Simulation summary

crystal & space group & case & theory & remark & result \\
\hline
tetragonal TaZrN$_{2}$ & P4/mmm & - & DFT-PBE & - & density of states N(E) averaged over approximately E$_{F}$ ± 0.2 eV 0.399 states/eV per atom \\
tetragonal TiNbO$_{4}$ & I-4m2 & (001) plane strained biaxially by +1.2% & DFT-PBE & - & density of states N(E) averaged over approximately E$_{F}$ ± 0.2 eV 0.581 states/eV per atom; electron spin polarization in an energy window around E$_{F}$ 67.02 %; maximum site-projected spin moment 0.438 μB; energy relative to the unstrained structure 2.954 meV/atom; half-trace of the in-plane stress tensor (compression negative) 3.261 GPa \\
rutile vanadium dioxide & P4$_{2}$/mnm & -3.6% strain along the [001] axis, no transverse cell relaxation & DFT (LDA) & - & density of states N(E) averaged over approximately E$_{F}$ ± 0.2 eV 0.797 states/eV per atom; maximum site-projected spin moment 0.001 μB \\
monoclinic TaIrS$_{4}$ & P2/m & - & DFT-PBEsol & - & density of states N(E) averaged over approximately E$_{F}$ ± 0.2 eV 0.250 states/eV per atom \\
InGaN2 & P-6m2 & - & DFT-PBE & doubtful & density of states N(E) averaged over approximately E$_{F}$ ± 0.2 eV 0.012 states/eV per atom \\
MnPdPt2Ni4 & Pmm2 & - & DFT-PBE & - & density of states N(E) averaged over approximately E$_{F}$ ± 0.2 eV 1.331 states/eV per atom; electron spin polarization in an energy window around E$_{F}$ -38.22 %; maximum site-projected spin moment 3.474 μB \\
Ga & Cmce & +0.5% biaxial strain in the (100) plane & DFT-PBEsol & - & density of states N(E) averaged over approximately E$_{F}$ ± 0.2 eV 0.209 states/eV per atom; avg. Fermi velocity v$_{F}$ 7.977 10⁵ m/s \\
Cu2ZnSnO4 & P-3m1 & - & DFT (LDA) & - & density of states N(E) averaged over approximately E$_{F}$ ± 0.2 eV 0.570 states/eV per atom; maximum site-projected spin moment 0.000 μB \\
trigonal Sn$_{2}$TaSe$_{3}$Te$_{3}$ & P3m1 & - & PBE+D3(BJ) & - & density of states N(E) averaged over approximately E$_{F}$ ± 0.2 eV 0.556 states/eV per atom \\
orthorhombic ZrTiMn & Imma & - & DFT-PBE & - & density of states N(E) averaged over approximately E$_{F}$ ± 0.2 eV 0.948 states/eV per atom \\
trigonal PbSi$_{3}$C$_{3}$Sn & P3m1 & under biaxial strain of +1.6% in the (0001) plane, other dimensions fixed & rev-vdW-DF2 & doubtful: the k-mesh, or the interpolation on it, may be too coarse & density of states N(E) averaged over approximately E$_{F}$ ± 0.2 eV 0.247 states/eV per atom \\
BiAs6 & C2/m & - & DFT-PBEsol & - & density of states N(E) averaged over approximately E$_{F}$ ± 0.2 eV 0.458 states/eV per atom \\
trigonal Si$_{2}$CGe & P3m1 & P = 12 GPa & DFT (LDA) & - & density of states N(E) averaged over approximately E$_{F}$ ± 0.2 eV 0.199 states/eV per atom \\
WC-type molybdenum mononitride & - & - & PBE+D2 & - & density of states N(E) averaged over approximately E$_{F}$ ± 0.2 eV 0.561 states/eV per atom; avg. Fermi velocity v$_{F}$ 6.138 10⁵ m/s \\
orthorhombic CuIn$_{2}$ & Amm2 & - & DFT-PBE & - & density of states N(E) averaged over approximately E$_{F}$ ± 0.2 eV 0.397 states/eV per atom \\
rhombohedral LiNiOS & R3m & - & DFT-PBE & - & density of states N(E) averaged over approximately E$_{F}$ ± 0.2 eV 0.639 states/eV per atom; avg. Fermi velocity v$_{F}$ 2.569 10⁵ m/s \\
hcp rhenium & - & - & DFT-PBE & - & density of states N(E) averaged over approximately E$_{F}$ ± 0.2 eV 0.807 states/eV per atom \\
Hf4TaC5 & I4/mmm & - & MS2 & - & density of states N(E) averaged over approximately E$_{F}$ ± 0.2 eV 0.180 states/eV per atom \\
cubic IrSn$_{2}$ & Fm-3m & P = 3 GPa & PW91 & - & density of states N(E) averaged over approximately E$_{F}$ ± 0.2 eV 0.448 states/eV per atom; avg. Fermi velocity v$_{F}$ 7.429 10⁵ m/s \\
orthorhombic LaZn$_{2}$ & Imma & (001) plane strained biaxially by +1.6% & AM05 & - & density of states N(E) averaged over approximately E$_{F}$ ± 0.2 eV 0.785 states/eV per atom \\
tetragonal BaAl$_{2}$SnO$_{6}$ & P4/mmm & - & rSCAN & - & density of states N(E) averaged over approximately E$_{F}$ ± 0.2 eV 0.190 states/eV per atom \\
α-titanium & P6$_{3}$/mmc & (10-10) plane strained biaxially by -1.6% & DFT (LDA) & - & density of states N(E) averaged over approximately E$_{F}$ ± 0.2 eV 1.089 states/eV per atom; avg. Fermi velocity v$_{F}$ 2.556 10⁵ m/s; energy relative to the unstrained structure 6.240 meV/atom; half-trace of the in-plane stress tensor (compression negative) -2.876 GPa \\
cubic Laves phase CaPd$_{2}$ & - & P = 1.5 GPa & PBE+SOC & - & density of states N(E) averaged over approximately E$_{F}$ ± 0.2 eV 0.571 states/eV per atom \\
V$_{2}$GaN MAX phase & - & uniaxial [0001] strain of -2% & AM05 & - & density of states N(E) averaged over approximately E$_{F}$ ± 0.2 eV 0.739 states/eV per atom \\
monoclinic Ti$_{2}$SSe$_{2}$Te & Cm & with the lattice vectors of Hf$_{2}$SSe$_{2}$Te & PBE+D3(BJ) & doubtful & density of states N(E) averaged over approximately E$_{F}$ ± 0.2 eV 0.238 states/eV per atom \\
Fe5Pt3 & Im-3m & - & DFT-PBE & - & density of states N(E) averaged over approximately E$_{F}$ ± 0.2 eV 1.315 states/eV per atom; electron spin polarization in an energy window around E$_{F}$ -77.56 %; maximum site-projected spin moment 2.902 μB \\
trigonal NbVN$_{2}$ & P3m1 & uniaxial [1-100] strain of +1% & vdW-DF-cx & doubtful: the average over energy may be far from the value at the Fermi level itself, and can even change the other way & density of states N(E) averaged over approximately E$_{F}$ ± 0.2 eV 0.556 states/eV per atom \\
hexagonal BaPd$_{5}$ & P6/mmm & - & DFT-PBE & - & density of states N(E) averaged over approximately E$_{F}$ ± 0.2 eV 0.892 states/eV per atom \\
rhombohedral Ni$_{3}$SnPbS$_{2}$ & R-3m & (0001) plane strained biaxially by +3% & DFT-PBE & - & density of states N(E) averaged over approximately E$_{F}$ ± 0.2 eV 0.499 states/eV per atom; energy relative to the unstrained structure 8.579 meV/atom; half-trace of the in-plane stress tensor (compression negative) 2.532 GPa \\
hexagonal PtPb & P6$_{3}$/mmc & (10-10) plane strained biaxially by +1% & DFT-PBEsol & - & density of states N(E) averaged over approximately E$_{F}$ ± 0.2 eV 0.497 states/eV per atom; avg. Fermi velocity v$_{F}$ 7.777 10⁵ m/s; energy relative to the unstrained structure 1.934 meV/atom; half-trace of the in-plane stress tensor (compression negative) 1.460 GPa \\
PbSiGe2 & P3m1 & on the lattice of SnSiGe2 & DFT-PBE & - & density of states N(E) averaged over approximately E$_{F}$ ± 0.2 eV 0.179 states/eV per atom \\
CuZnAs & F-43m & +2% biaxial strain in the (001) plane & PBE+D3(BJ) & - & density of states N(E) averaged over approximately E$_{F}$ ± 0.2 eV 0.118 states/eV per atom \\